Formula; Symmetry; System; Method; Remark; Result
Al2O3(0001) (α phase, clean surface); -; "surface Al atom (bonded to 3 O, and to O of the adsorbate; 0.3 Å above the adsorbate-free surface's top heavy atom) beside intact adsorbed H2O, surface coverage 0.73 nm⁻²"; r²SCAN on r²SCAN+rVV10 geometries; -; "Bader charge of Al (ground state) 2.48 e; Bader charge of Al (with the core hole, counting its charge) 2.97 e"
monoclinic HfO2; P21/c; interstitial Rh, net spin 0 μB at charge +1 and 1 μB at charge 0; HSE; one charge is never the lowest (negative U); "transition level above valence band (+1/0) 4.49 eV; transition level below conduction band (+1/0) 1.23 eV"
polar orthorhombic (Pca21) HfO2 with Ca on 3.12% of the cation sites and compensating vacancies on 1.56% of the O sites; -; clamped to the polar phase's (001) plane at 0% biaxial strain, in its own lowest orientation, one quasi-random Hf31CaO63 cell; GGA-PBEsol; not checked against measurements; "shortest edge of the pseudocubic cell 5.021 Å; middle edge of the pseudocubic cell 5.062 Å; longest edge of the pseudocubic cell 5.232 Å"
CHNC on a ScSi(010) surface terminated by both Sc and Si atoms (indexed with c < a < b); -; -; rev-vdW-DF2; the program warned about an electronic state; "net Bader charge on the adsorbate -1.48 e; work function change on adsorption (one adsorbate per 1.16 nm²) 0.55 eV; highest harmonic wavenumber of the adsorbate 2911 cm-1"
(101) surface of α-cristobalite SiO2 bearing 2.4 trimethylsiloxy and 2.4 OH groups per square nanometer; -; "surface C atom (bonded to 3 H, and to O of the adsorbate; 1.3 Å below the adsorbate-free surface's top heavy atom) beside reacted O2 (turned into CH3O2 (with CH3 from the slab, on Si)), surface coverage 0.61 nm⁻²"; PBEsol ΔSCF on r²SCAN+rVV10 geometries; "its lab check passed, but had no case like this; one of several forms of this termination; other products may be lower"; core-level C 1s binding energy (from the vacuum level of the adsorbate-free surface, calibrated to one measured line) 291.37 eV
amorphous InGaZnO4; -; "Zn atom (bonded to 4 O; to 5 O without the defect; 2.35 Å from the defect) at an O vacancy holding one H (charge -1; as H on metal; the missing O was bonded to 1 In and 2 Zn; nearest metals Zn at 1.9 Å, In at 2.2 Å, Zn at 2.4 Å, Ga at 3.0 Å and Zn at 3.5 Å)"; r²SCAN; "not checked against measurements; a learned potential made the glass; metals trap two of the electrons, and in HSE06 such forms are almost never as stable as charge +1; without the cell's charged background, about 0.2 eV higher per unit of positive charge; with the core hole its sign may differ"; "initial-state Zn 1s binding-energy shift (relative to its element's mean in the defect-free film) 0.33 eV; initial-state Zn 1s binding-energy shift (relative to the same atom without the defect) 0.36 eV"
MoSi2(112) surface reaction Si2H6* → SiH3SiH2* + H* (tetragonal structure, Si-terminated slab, 16.9 at./nm² of preadsorbed Si); -; slab area 1.24 × 10⁻¹⁴ cm² per cell; RPBE//rev-vdW-DF2; "the layer has a lower arrangement that the search missed; the surface itself rearranges; counts from the reactant's rearranged layer; it binds differently on the clean surface"; energy of the transition state less that on the clean surface, both relative to the gas 0.06 eV
otherwise H-covered 4H-SiC(000-1); -; "reaction C2H4(g) → C2H4* (addition to dangling bonds; one C atom bonds to the bare site) at a bare C atom, a neighbouring C bears H, 0.98 nm² cell"; r²SCAN+rVV10; not checked against measurements; "adsorption energy before reaction (negative if bound) -0.20 eV; reaction energy (from the separated reactants to the product) -0.90 eV"
free-standing Hf0.5Zr0.5O2 slab (parent phase: polar orthorhombic Pca21, orientation: (110), cation layers: 8); -; polar axis along c, alternating Hf and Zr planes, 4 H2O adsorbed per 37 Å² surface cell on each side; PBEsol on r²SCAN+rVV10 geometries; the same calculation in r2SCAN+rVV10 missed its lab check; "surface energy (mean of both faces, relative to the crystal and free H2O at 0 K) -0.7 J/m²; energy change from the bare film (per H2O taken up, negative if favorable) -1.334 eV"
gaseous VOBr3; -; -; PBE0-D3(BJ); -; "dipole moment 0.79 D; HOMO energy -8.81 eV; calculated HOMO-LUMO gap 4.54 eV; zero-point energy 17.9 kJ/mol; standard entropy at 298 K 373 J/(mol K); harmonic wavenumber of the strongest infrared band 420 cm-1"
amorphous silicon nitride with 20 at.% incorporated H (SiN:H, simulated as Si44N62H26); -; reaction Si-N + CH3OH → Si-OCH3 + H-N of one molecule with one Si-N bond, bond selected as typical, Si–N distance 1.76 Å, first shell of 4 N for the attacked Si and 3 Si for the leaving N, Si–N–Si angles involving the bond 120°, 122°; rev-vdW-DF2 on r²SCAN+rVV10 geometries; "not checked against measurements; the glass is a bond-switching model; other bonds change too; includes a lasting rearrangement of the glass"; energy of the molecule beside the bond before it reacts (relative to the free gas and the empty glass) 0.74 eV
gas-phase reaction Te(iPr)2 + H2O → Te(iPr)(OH) + C3H8; -; -; ωB97M-V//PBE0-D3(BJ); "not checked against measurements; the barrier from the reactants' complex may be much higher"; "activation enthalpy at 298 K (one step, from separated reactants) 244.3 kJ/mol; Gibbs energy of activation at 298 K and 1 bar (one step, from separated reactants) 287 kJ/mol; Gibbs energy of activation at 500 K and 1 bar (one step, from separated reactants) 317 kJ/mol; Gibbs energy of activation at 700 K and 1 bar (one step, from separated reactants) 346 kJ/mol"
free-standing ZrO2 slab (parent phase: polar orthorhombic Pca21, orientation: (001), cation layers: 4); -; c as the polar axis, 1×2 slab, 1 O²⁻ removed from the negative side and placed on the positive side in each 53 Å² cell; r²SCAN+rVV10; not checked against measurements; energy of the crystal that it was cut from relative to the bulk monoclinic (P21/c) phase 34.8 meV per cation
a-Ta2O5 (4.7 OH/nm²); -; "reaction Ru(tmm)(CO)3 → Ru(tmm)(CO)2* + CO (Ru(tmm)(CO)3 = tricarbonyl(trimethylenemethane)ruthenium) at a full inhibitor layer of butanethiol (bound by BuSH + OH* → C4H9S* + H2O; 3.1 per nm²), less one molecule per cell,, 1.27 nm² of surface per supercell"; rev-vdW-DF2//r²SCAN+rVV10; "not checked against measurements; one patch of a glass that a learned potential made; the slab has a lower form"; "reaction energy (from the separated reactants to the adsorbed products) 0.77 eV; reaction energy (from the separated reactants to the separated products) 1.07 eV"
reaction Mo(PhEt)* → Mo* + PhEt* on Mo(111); -; PhEt: ethylbenzene; r²SCAN+rVV10//rev-vdW-DF2; this method puts whole depositions too far uphill; reaction energy (each species adsorbed separately) 0.53 eV
Co solutes at the symmetric Σ11 (113)[1-10] tilt boundary in fcc Cu; -; 1.18 solutes per nm² of boundary; GGA-PBEsol; "the same calculation in r2SCAN missed its lab check; the solute's site lies off the boundary plane"; segregation energy from its most stable site in bulk Cu (negative if bound) (most stable site) 0.04 eV
C_Si + H near the 4H-SiC/SiO2 interface (polar faces); -; distance from interface 1 5.8 Å, within 4H-SiC, (0001) Si-face in contact with SiO2; r²SCAN; "one site in one model; not checked against measurements"; binding energy (positive if bound) relative to a free H atom (Fermi level at the CBM of 4H-SiC) 2.25 eV
a-GaZnO (Ga:Zn = 5:1); -; Ga atom (bonded to 5 O at 1.84 to 2.11 Å), quenched sample no. 1, free of defects; LAK on r²SCAN geometries; "such values missed their lab check; a learned potential made the glass"; quadrupole coupling C_Q of ⁷¹Ga 13.9 MHz
gas-phase dissociative ionization e⁻ + Te(OMe)2 → Te(OMe)⁺ + OCH3 + 2 e⁻; -; -; PBE0-D3(BJ)//ωB97X-D3(BJ); not checked against measurements; thermochemical threshold energy at 0 K 10.49 eV
AlN; F-43m; intrinsic stacking fault on (111); LDA on r²SCAN geometries; -; fault energy -155 mJ/m²
β-trisilicon tetranitride; -; complex formed by an O atom occupying a N lattice site and an interstitial O atom, defect charge 0, Cs point symmetry; RPBE at r²SCAN's lattice; -; "mean distance from O to 2 Si neighbours (for the defect's O with the longer distance to its nearest Si) 1.656 Å; bond length O-Si (the shortest at the defect) 1.637 Å"
amorphous WO3 with 4.1 OH per nm² (a model of tungsten's native oxide); -; reaction O-H* + MoCp2H2 → O-MoH(C5H5)2* + H2 (MoCp2H2 = bis(cyclopentadienyl)dihydridomolybdenum), 1.46 nm² cell, gas at 10 Pa; transition-state theory on r²SCAN+rVV10; "this method missed its lab check on sticking probabilities; an upper limit; from a constrained structure, not a true saddle; its electronic state is in doubt; one patch of a glass that a learned potential made; with estimated vibrations"; "log10 of the prefactor of the reaction from the adsorbed state in s⁻¹ (250 °C) 12.3; log10 of the rate constant of the reaction from the adsorbed state in s⁻¹ (250 °C) -11.0"
first intermediate in the aqueous oxidation of the Ga-As bond of GaCl2(H2O)-AsH2 (a cluster model of GaAs) by Br2; -; "3 further explicit waters, etchant at 1 mol/L, multistep oxidation; at this point: with the bond whole and no new group other than water on the metal after the oxidant has split"; ωB97M-V/SMD//B3LYP-D4; -; "Ga-As Wiberg bond order (bond to the leaving group) 0.66; intrinsic atomic orbital charge on the central Ga 0.89 e; intrinsic atomic orbital charge on the leaving As 0.56 e"
wurtzite gallium mononitride; P6_3mc, no. 186; complex formed by an As atom occupying a N lattice site and an O atom occupying a N lattice site, charge +1, atom: As with 4 Ga at 2.25 to 2.27 Å, part of the defect; r²SCAN ΔSCF; such values missed their lab check; "core-level As 3d binding-energy shift (relative to As on Ga's site at charge +2) -4.61 eV; initial-state part of the As 3d shift (relative to As on Ga's site at charge +2) -4.68 eV; final-state (screening) part of the As 3d shift (relative to As on Ga's site at charge +2) 0.07 eV"
decomposition of adsorbed SiCl3CH3 to adsorbed SiCl2CH3 and adsorbed Cl on silicon-terminated TiSi(210) (indexed with b < c < a); -; -; harmonic transition-state theory on r²SCAN+rVV10//rev-vdW-DF2; the same calculation in rev-vdW-DF2 missed its lab check on barriers; "log10 of the forward rate constant in s⁻¹ (200 °C) 8.2; log10 of the forward rate constant in s⁻¹ (300 °C) 8.9; log10 of the forward rate constant in s⁻¹ (400 °C) 9.4; log10 of the backward rate constant in s⁻¹ (300 °C, per site at unit coverages) -2.2; log10 of the reaction probability per collision from the gas (300 °C) -2.1"
surface reaction CH3C(O)CHCHCHCH_ads → CH3C(O)CHCHCHC_ads + H_ads on single-crystal Ru(0001); -; -; rev-vdW-DF2; -; "C-H distance in the transition state (breaking bond) 1.58 Å; magnitude of the transition state's imaginary frequency (rigid slab) 799 cm-1; net Bader charge on the adsorbate in the transition state -1.04 e; zero-point correction to the forward barrier -0.11 eV"
the gas-phase ion-pair formation e⁻ + B2(OH)4 → HOB(OH)B(O)OH⁺ (rearranged) + H⁻ + e⁻; -; parent molecule: tetrahydroxydiboron; CCSD(T)//ωB97X-D3(BJ); not checked against measurements; thermochemical threshold energy at 0 K 8.82 eV
Zr(NMe2)4 adsorbed on bare Si(100), with buckled dimers (p(2×2)); -; 0.85 intact molecules per nm²; HSE06-D3//r²SCAN+rVV10; the same calculation in r2SCAN+rVV10 missed its lab check; adsorption energy (negative if bound) -4.52 eV
gaseous Ge(EtCp)2; -; -; ωB97M-V//PBE0-D3(BJ); -; ground-state spin multiplicity 1
(Al,Si):Hf0.5Zr0.5O2, tetragonal P42/nmc, 6.25% Al plus 3.12% Si cation-site substitution with compensating vacancies on 1.56% of O sites; -; fully relaxed, single Zr15Hf14Al2SiO63 SQS; LDA; "not checked against measurements; the tetragonal cell is distorted, and is tetragonal only on average"; mean optical permittivity 5.13
C on S's site in free-standing monolayer SnS (puckered); -; -; HSE; "a lower bound, as the guest's own compounds aren't counted; not checked against measurements"; "formation energy when neutral (Sn-rich, with C from graphite) 3.86 eV; formation energy when neutral (S-rich, with C from graphite) 4.67 eV"
a regular As-As bond near the interface of Al2O3 on As-terminated In0.5Ga0.5As(001); -; 1.2 Å into the In0.5Ga0.5As from interface 2, the lower As-terminated (001) face of In0.5Ga0.5As against Al2O3, total charge 0, reaction: As-As + H2 → As-H + H-As; HSE; "one path at one site in one model; not checked against measurements"; "energy of the initial state relative to the neutral site alone and H2 in the gas 0.13 eV; energy of the final state relative to the neutral site alone and H2 in the gas 0.05 eV"